{"compound": "LiCuZnSiS4", "space_group": "I-4, #82", "method": "HSE06", "computed Eg^dir [eV]": 3.62, "mass density [g/cm³]": 3.24, "signed distance to the hull of all other phases (positive above) [meV per atom]": 13}
{"compound": "BaNiC2", "space_group": "P4/mmm, #123", "system": "spin-unpolarized", "method": "r²SCAN", "E_f [eV atom⁻¹]": -0.1}
{"compound": "MgO", "space_group": "Fm-3m", "system": "ion: H, by: interstitial, directions: 1", "method": "a learned potential (on structures that it relaxed and DFT didn't)", "lowest barrier to long-range interstitial H migration from a machine-learned interatomic potential [eV]": 0.44}
{"compound": "Ba2MgSi2O7", "space_group": "P-421m", "method": "HSE06", "E_f [eV atom⁻¹]": -3.1}
{"compound": "Bi25VO40", "space_group": "C2", "method": "HSE06", "computed band gap Eg [eV]": 3.0}
{"compound": "LaMgPd2Al", "space_group": "P4/nmm, #129", "method": "r²SCAN", "bulk modulus B [GPa]": 82}
{"compound": "Ce6SiO12", "space_group": "R-3", "method": "GGA-PBEsol", "E_f [eV atom⁻¹]": -3.3}
{"compound": "BaYS2", "space_group": "R-3m, #166", "system": "(0001) face", "method": "r²SCAN", "surface energy [J/m^2]": 0.8}
{"compound": "Ti3Mo2Au3C4", "space_group": "P63/mmc", "method": "r²SCAN", "net magnetization [μB/atom]": 0.0}
{"compound": "CsC5", "space_group": "C2/c, #15", "system": "(1 0 -1) face", "method": "r2SCAN+rVV10", "WF [eV]": 2.3}
{"compound": "Y4Ta12O35S", "space_group": "Cm, #8", "method": "r2SCANh", "computed E_gap with SO coupling [eV]": 2.88, "mass density [g/cm³]": 8.00, "signed distance to the hull of all other phases (positive above) [meV per atom]": 26}
{"compound": "Ta2V2WMo2As2", "space_group": "I4/mmm", "method": "r2SCAN+rVV10", "E_f [eV atom⁻¹]": -0.3}
{"compound": "RhHg4", "space_group": "Im-3m, #229", "method": "r2SCAN+rVV10", "net magnetization [μB/atom]": 0.0}
{"compound": "Sr2BeSi", "space_group": "R3m, #160", "method": "r²SCAN", "mean formation energy of a set of vacancies [eV]": 1.67}
{"compound": "ordered NaSn0.75Ge0.25P", "space_group": "P3m1, #156", "method": "HSE06", "computed Eg^dir [eV]": 1.34}
{"compound": "WIr", "space_group": "P2/m", "method": "GGA-PBEsol", "net magnetization [μB/atom]": 0.0}
{"compound": "FeO (iron(II) oxide)", "space_group": "C2/m, #12", "method": "HSE06", "computed band gap Eg [eV]": 1.7}
{"compound": "Ce2Ac2O7", "space_group": "Fd-3m, #227", "method": "r2SCAN+rVV10", "shear modulus of elasticity [GPa]": 64, "Young's modulus [GPa]": 165}
{"compound": "Rh4ZnTlGa2", "space_group": "I4/mmm", "method": "r²SCAN", "cell volume per atom [A^3/atom]": 14}
{"compound": "Cr9S14", "space_group": "P6/m, #175", "method": "r²SCAN", "remark": "the magnetic order is undecided", "net magnetization [μB/atom]": 0.3}
{"compound": "La2OsO5", "space_group": "I4/m", "method": "GGA-PBEsol", "mass density [g/cm³]": 7.71}
{"compound": "MgAu2P2S6", "space_group": "C2/m, #12", "method": "r2SCANh", "E_f [eV atom⁻¹]": -0.5}
{"compound": "Nb4PS4", "space_group": "I4/mcm, #140", "system": "(1 1 0) face", "method": "r²SCAN", "WF [eV]": 4.7}
{"compound": "ThTe2", "space_group": "Pnma", "method": "r2SCAN+D4", "mass density [g/cm³]": 8.53, "signed distance to the hull of all other phases (positive above) [meV per atom]": -44}